First-principles data

1. ordered ZnSe0.5Te0.5 in P3m1, No. 156, under biaxial strain of +3% in the (0001) plane, other dimensions fixed: PBEsol+D3 strain energy 17.49 meV atom⁻¹, direction-averaged in-plane stress σip (positive for tension) 3.375 GPa
2. Mg2HgSeTe2 in I-4m2, No. 119, lattice fixed to that of Cd2HgSeTe2: PET-OMAD-S (machine-learned potential) arithmetic mean of the Voigt and Reuss shear moduli 11.12 GPa, Young's modulus (Voigt–Reuss–Hill average) 30.12 GPa, c11 54.88 GPa, c12 20.27 GPa, c13 29.99 GPa, c33 40.67 GPa